Calculated properties

Compound; Symmetry; Case; Theory; Density of states within about 0.4 eV of the Fermi energy [states/eV per atom]
Hf3TaRu2; P4/mmm; Na substituting for Hf (13-fold site), 1 in 12; r²SCAN+SOC; 0.585
Sc6O5 (scandium oxide); No. 12; neutral vacancy on the oxygen sublattice (site 2 of 3), 33-atom simulation cell; LDA; 0.525
TaCrN; P31m; C substituting for N (site 2 of 2), 1 in 9; rev-vdW-DF2; 0.710
La-Au-Ga-Sn compound LaAu5Ga2Sn; No. 123; -; SCAN+rVV10; 0.374
Ba-Zn compound Ba4Zn3; No. 166; neutral vacancy on the barium sublattice (7-fold site), 28-atom simulation cell; r²SCAN+D3(BJ)-ATM+SOC; 1.020
Ti-Co compound TiCo; No. 62; neutral vacancy on the titanium sublattice, 32-atom simulation cell; r²SCAN; 0.855
Mg3LaY2Zn6In3; No. 5; -; SOGGA; 0.502
Ti4BN2; No. 63; arsenic replacing nitrogen, 1-in-12 replacement; r²SCAN+SOC; 0.455
Ti-Co-Cu compound Ti3Co4Cu; No. 166; iron replacing cobalt (next to 6 Co, 3 Cu and 5 Ti), 1-in-16 replacement; vdW-DF3-opt2; 0.748
Hf-In compound Hf5In; No. 123; -; vdW-DF3-opt2; 1.108
CrMn2Si; Fm-3m; Ti substituting for Mn, 1 in 16; LDA; 0.923
Pt-Ag compound Pt3Ag5; No. 166; gold replacing silver (site 1 of 3), 1-in-20 replacement; GGA-PBEsol; 0.440